First-principles data

Crystal & Symmetry & System & Method & Remark & Result \\
\hline
the reaction Al(CH3)2Cl* → Al(CH3)2* + Cl* on Al/Ir-terminated IrAl(110) precovered with 9.8 F per nm² & - & 1.02 nm² cell & harmonic transition-state theory on optB88-vdW//rev-vdW-DF2 & the same calculation in rev-vdW-DF2 missed its lab check on clean surfaces' barriers; the layer has a lower arrangement that the search missed; the saddle has no imaginary mode on a rigid slab; the surface itself rearranges; the layer rearranges into a higher form than its reference, and a lower one may exist; the search may have missed a lower arrangement of the layer; may include a further rebuilding of the surface; may be too fast, as any rise to the separated fragments isn't counted & log10 γ (reaction probability per gas-phase collision with the surface, no blocking by the layer, 300 °C) 0.0 \\
CH3OH* dissociation to CH3* + OH* on NiAl(100)-Al & - & - & harmonic transition-state theory on rev-vdW-DF2 & this method missed its lab check on barriers & log10 of the forward rate constant in s⁻¹ at 200 °C 5.0; log10 of the forward rate constant in s⁻¹ at 300 °C 6.7; log10 of the forward rate constant in s⁻¹ at 400 °C 7.9; 300 °C reverse rate constant per site at unit coverages, log10(k/s⁻¹) -14.2; log10 of the reactive uptake coefficient per gas-surface collision at T = 300 °C -0.9 \\
amorphous In-Ga-O with In:Ga = 1:2 & - & O atom (bonded to 1 In and 2 Ga; 2.40 Å from the defect) at an O vacancy holding one H (charge -1; as H on metal; the missing O was bonded to 1 In and 3 Ga; nearest metals Ga at 1.7 Å, Ga at 1.9 Å, Ga at 2.2 Å, In at 2.5 Å and Ga at 3.4 Å) & DFT (r2SCAN) & such values missed their lab check; a learned potential made the glass; it may ionize in a larger cell; metals trap two of the electrons, and in HSE06 such forms are almost never as stable as charge +1 & ¹⁷O quadrupolar coupling constant C_Q 5.27 MHz; quadrupole asymmetry parameter η 0.60 \\
Al vacancy near the interface of SiO2 deposited on the polar faces of Al0.25Ga0.75N & - & 3.9 Å into Al0.25Ga0.75N from interface 2, N-polarity (000-1) face of Al0.25Ga0.75N touching SiO2, 4 bonds to N & HISS & one site in one model; a metastable level in HSE06; the same calculation in HSE06 missed its lab check & ε(0/-1) − E_VBM, Al0.25Ga0.75N 2.13 eV \\
amorphous In-Ga-O with In:Ga = 3:1 & - & O atom (bonded to 3 In and 1 Ga; 3.68 Å from the defect) at interstitial H (charge +1; as a hydroxyl; nearest metals In at 2.5 Å, In at 2.7 Å, In at 2.9 Å, In at 3.2 Å and In at 3.3 Å) & HSE06 on r2SCAN geometries & such values missed their lab check; a learned potential made the glass & ¹⁷O quadrupolar coupling constant C_Q -1.91 MHz \\
α-cristobalite SiO2(101) surface with a single-silanol density of 4.9 nm⁻² & - & reaction O-Mn(C5H5)* + HCOOH → O-Mn(O2CH)* + CpH (co-reactant's ligand exchange; following O-H* + MnCp2 → O-Mn(C5H5)* + CpH; the grafted Mn is bonded to one O and one OH of the surface), surface supercell of 1.63 nm² & RPBE//r2SCAN+rVV10 & r2SCAN+rVV10 missed its lab check on barriers; the reference surface isn't in its lowest form; the reference surface relaxed to a lower form; the surface rearranged as it relaxed & Ea (relative to the adsorbed state) 0.19 eV; saddle-point energy relative to the separated reactants -0.04 eV; backward barrier from the adsorbed products 0.52 eV; overall kinetic barrier for reaction and desorption (largest cumulative climb between any state and a later one) 0.19 eV \\
amorphous multicomponent oxide with In, Ga and Zn cations in a mole ratio of 3:2:1 & - & In atom (with a share of the trapped electrons; neighbours O at 2.13, 2.19 and 2.25 Å; nearest metal In at 2.90 Å; 4.35 Å from the defect) at interstitial H (charge -1; as a hydroxyl; nearest metals In at 2.6 Å, Zn at 2.6 Å, In at 2.7 Å, Ga at 2.8 Å and Ga at 3.0 Å) & LAK on r2SCAN geometries & such values missed their lab check, which had only other elements; a learned potential made the glass; it may ionize in a larger cell; metals trap two of the electrons, and in HSE06 such forms are almost never as stable as charge +1 & nuclear quadrupole interaction constant C_Q(¹¹⁵In) -321 MHz; quadrupole asymmetry parameter η 0.70 \\
IrSi & Pnma & Cr_i & DFT (r2SCAN) & - & Bader charge on Cr 0.73 e; local magnetic moment on Cr 1.83 μB; V_rel 15.8 Å3; shortest Cr-Si interatomic distance 2.28 Å; shortest Cr-Ir interatomic distance 2.50 Å \\
Hhfac adsorbed on Rh(100) & - & Hhfac: hexafluoroacetylacetone (enol) & rev-vdW-DF2 & - & ΔZPE of adsorption -0.04 eV; sum of net atomic Bader charges over the adsorbate -0.78 e; work-function difference between the surface with and without the adsorbate, one adsorbate per 1.82 nm² 0.15 eV; highest adsorbate normal-mode frequency (harmonic approximation) 3085 cm^-1 \\
TaN & Fm-3m & free-standing 1.87 nm thick (110) film, 12 atomic layers & DFT (r2SCAN) & magnetic here, unlike the bulk, perhaps spuriously & electronic density of states at the Fermi energy, N(EF) 0.279 states/(eV atom) \\
amorphous Ga-Zn-O with Ga:Zn = 1:2 & - & H atom (neighbours Ga at 1.52 Å (which has 3 O); nearest O at 2.26 and 2.76 Å) at interstitial H (charge -1; as H on metal; nearest metals Ga at 1.5 Å, Ga at 2.6 Å, Zn at 2.9 Å, Zn at 3.0 Å and Ga at 3.1 Å) & DFT (r2SCAN) & such values missed their lab check, which had only other elements; a learned potential made the glass; usually not the lowest form at this charge; includes a lasting rearrangement of the glass & C_Q (e²qQ/h) of ²H 0.081 MHz; quadrupole asymmetry parameter η 0.09 \\
amorphous multicomponent oxide with In, Ga and Zn cations in a mole ratio of 2:1:2 & - & O atom (bonded to 3 In and 1 Zn; 2.92 Å from the defect) at an O vacancy (charge 0; the missing O was bonded to 2 In and 1 Zn; nearest metals In at 1.7 Å, In at 1.9 Å, Zn at 2.0 Å, Zn at 2.9 Å and Ga at 3.6 Å) & LAK on r2SCAN geometries & such values missed their lab check; a learned potential made the glass & ¹⁷O quadrupolar coupling constant C_Q -1.25 MHz \\
La,Ce-codoped polar orthorhombic (Pca2_1) Hf0.5Zr0.5O2 with La on 6.25% and Ce on 3.12% of the cation sites and compensating vacancies on 1.56% of the O sites & - & stress-free boundary conditions, one quasirandom Zr15Hf14La2CeO63 simulation cell, whole-cell polarization switching that swaps polar and spacer layers & r2SCAN+rVV10 & - & mean anion–cation relative displacement 0.499 Å; Z* of an anion averaged over its travel -1.96 e \\
gaseous SbH2Et & - & name: ethyldihydridoantimony & binary-encounter-Bethe (BEB) theory on G0W0 levels//ωB97X-D3(BJ) & not checked against measurements & σ_ion (total, electron impact, 70 eV) 11.9 Å²; σ_ion (total, electron impact, 100 eV) 11.1 Å²; σ_ion (total, electron impact, 200 eV) 8.34 Å²; σ_ion (total, electron impact, 500 eV) 4.68 Å²; σ_ion (total, electron impact, 1000 eV) 2.78 Å² \\
InMe3 adsorbed on chlorinated α-Al2O3(0001), with 5.1 terminal Cl and 5.1 bridging OH per nm² & - & coverage 0.73 per nm², reacted: split into InC2H6Cl (with Cl from the surface, on Cl) and CH3 (on Al), 1 In-C bond opened & ωB97M-V//r2SCAN+rVV10 & not checked against measurements; other products may be lower & reactive adsorption energy from the gas (negative if exothermic) -0.98 eV \\
the aqueous cleavage of the Si-Ge bond of Si(GeH3)(OH)2-GeH3 (a cluster model of SiGe) by water & - & 6 further explicit waters, in pure water, associative path & ωB97M-V/SMD//B3LYP-D4 & this method missed its lab check; the change with temperature is unreliable; ωB97M-V's barriers for Ge and SiGe are far above those from measured etch rates & ΔG‡ at 80 °C (maximum rise in G from the reactants or any prior minimum) 85.7 kJ mol⁻¹; lg(k/s⁻¹) per bond from Eyring theory in pure H2O at 80 °C 0.2; ΔG‡ at 160 °C (maximum rise in G from the reactants or any prior minimum) 103.2 kJ mol⁻¹; lg(k/s⁻¹) per bond from Eyring theory in pure H2O at 160 °C 0.5 \\
atomic Si adsorbed on Si-terminated tetragonal WSi2(112) precovered with 14.5 O per nm² & - & 1.24 nm² cell & rev-vdW-DF2 & this method missed its lab check on clean surfaces; the surface itself rearranges; the layer rearranges into a lower form than its reference; may include a further rebuilding of the surface & formation energy w.r.t. SiH4(g) + H2(g) -0.62 eV; adsorption energy difference from the bare surface (positive if weaker) -0.46 eV \\
amorphous Ga-Zn oxide (Ga:Zn = 5:1) & - & O atom (bonded to 2 Ga and 1 Zn at 1.84 to 1.98 Å), defect-free, quenched sample 7 & LAK on r2SCAN geometries & such values missed their lab check; a learned potential made the glass & ¹⁷O quadrupolar coupling constant C_Q 5.19 MHz \\
hafnon (HfO4Si) & - & Si_Hf–N_O, charge 0, spin 1/2, about Cs symmetry, nucleus: Si with 3 O at 1.63 to 1.64 Å and 1 N at 1.78 Å, 1.78 Å from the atom with the most spin & PBEsol on HSE06 geometries & the isotropic part lacks core polarization & isotropic HFCC of ²⁹Si 29.3 MHz; anisotropic ²⁹Si hyperfine constant b (A∥ = a + 2b) 1.14 MHz \\
Al4AsSb3 & P-43m & Na_Al, ordered alloy & DD-RSH-CAM & a further charge may be stable & highest stable charge q 0.00 e; lowest value of q among the stable charge states -2 e \\
β-Ga2O3 & C2/m & Nb_Ga, octahedral Ga site, charge state +1, 1 unpaired electron, no free-carrier scattering, 1×10²⁰ cm⁻³, axes b < c < a & HSE06 (partly with r2SCAN force constants) + T-matrix and Boltzmann transport & the same calculation in r2SCAN missed its lab check on dopants that give free carriers; the defect's scattering is probably a little low; leaves out scattering by the defect's spin or reorientation & lattice thermal conductivity along the a axis at 300 K 11.6 W/m-K; κL along b at 300 K 18.3 W/m-K; κ_lat normal to the ab plane at 300 K 15.5 W/m-K \\
Sb_2 on Ru(0001) with 1 ML of H in fcc hollows & - & adsorbed without reacting with the surface & r2SCAN+rVV10 & this method missed its lab check & flat-lying to heaped or upright conversion energy 2.51 eV \\
Ru substituting for Al at the coincidence interface of Al3Sc(111) with Ru(0001) & - & one solute atom per 0.87 nm², matched at 3:13 surface cells, rotated by 16.1°, Ru strained by 2.7% and 2.7% & RPBE & the same calculation in r2SCAN missed its lab check; an idealized interface, with no sites tried inside the Ru; the conductor would break within itself first & Rice-Wang strengthening energy per solute atom (positive = strengthening, negative = embrittling), solute remaining on the Al3Sc surface 0.39 eV \\
Ti2AlC & P63/mmc & Ga migration by the vacancy mechanism, on Al's site, paired with a vacancy of Al & optB86b-vdW on r2SCAN geometries & the same calculation in r2SCAN missed its lab check; diffusion in real samples may be far faster & equilibrium-vacancy diffusion activation energy with μ_Al set to bulk Al 3.75 eV \\
non-crystalline Y2Si2O7 & - & one Ne atom, most favorable site in one cell, center to nearest glass atom 2.56 Å before insertion, shortest contact after insertion 2.64 Å for Ne–O & r2SCAN+rVV10 & not checked against measurements; a learned potential made the glass & insertion energy (from the gas phase, negative when bound) -0.03 eV; ZPE term in the dissolution energy 0.02 eV \\
reconstructed clean C54-TiSi2(001) after adsorption of 0.6 F per nm² & - & reaction HF(g) → F(surface) + 1/2 H2(g), cell area 1.57 nm² & r2SCAN+rVV10 & not checked against measurements; a rebuilt layer, which a real surface needn't reach & mean ΔE_rxn from zero up to this coverage -1.96 eV \\
rutile TiO2 & P42/mnm & Ir on Ti's site, net spin 2 μB at charge +1 and 1 μB at charge 0 & HISS + one-dimensional multiphonon theory with HSE06 coupling & depends on the cell's size; other routes probably dominate; depends on where the coupling is taken; such values missed their lab check badly, and real capture can be far faster & direct multiphonon-emission cross section for conduction-band electron capture at 300 K, q = +1 7.6e-23 cm² \\
zinc-blende GaP & F-43m & N on P's site next to Te on P's site, charge +1, Cs symmetry, local vibrational mode: the 3rd highest of 3 & PBEsol at r2SCAN's lattice & - & harmonic wavenumber for a supercell of 64 lattice sites with single-k-point sampling 468 cm^-1 \\
the gas-phase protolysis Pt(CH3)3Cp + HBr → Pt(CH3)3Br + CpH & - & - & ωB97M-V//ωB97X-D3(BJ) & this method missed its lab check on transition metals' reaction enthalpies & H(products) − H(reactants) at 298 K 27.6 kJ mol⁻¹; Gibbs free energy of reaction at 100 °C and 1 bar 13.9 kJ mol⁻¹; Gibbs free energy of reaction at 200 °C and 1 bar 10.5 kJ mol⁻¹; Gibbs free energy of reaction at 300 °C and 1 bar 7.4 kJ mol⁻¹; Gibbs free energy of reaction at 400 °C and 1 bar 4.5 kJ mol⁻¹ \\
freestanding (001)-oriented HfO2 thin film 6 cation layers thick, cut from the ferroelectric orthorhombic Pca2_1 phase & - & polar direction [001], 1×2 periodicity, 2 each of OH⁻/H⁺ adsorbed on the positive/negative surface, 1 Hf-site Be and 1 V_O, all per 52 Å² cell, dopants in the film's center & r2SCAN+rVV10 & not checked against measurements & distance from the O vacancy to the nearest Be atom 2.55 Å \\
aqueous cleavage of the Ge-Ge bond of Ge(OH)2-Ge on an edge of a ten-atom cage cut from germanium and capped with H, as on a (100) face (a cluster model of germanium) by OH⁻ & - & extra explicit waters: 3, etchant: 1 M, mechanism: associative & ωB97M-V/C-PCM//B3LYP-D4 & this method missed its lab check; ωB97M-V's barriers for Ge and SiGe are far above those from measured etch rates & ΔG‡ at 25 °C (maximum rise in G from the reactants or any prior minimum) 65.8 kJ mol⁻¹; base-10 logarithm of the per-bond Eyring rate in s⁻¹ at 25 °C and an etchant concentration of 1 mol L⁻¹ 1.3 \\
non-crystalline Al3O3N & - & one N2 molecule, at one cell's bottleneck, in a ring of 5 Al, 2 N and 3 O atoms, centred 2.01 Å from the nearest atom of the undisturbed glass, closest contact N to O 2.15 Å & r2SCAN on r2SCAN+rVV10 geometries & not checked against measurements; a learned potential made the glass; bonds of the glass change; for the intact gas, which may also react with the glass; the gas is partly an ion, which semilocal DFT favours; a lower path may be missing & permeation barrier (highest point on the lowest-barrier path through the glass, relative to the free gas) 5.73 eV; diffusion activation energy ED (maximum along the most favourable pathway through the glass, measured from the most stable site) 3.29 eV \\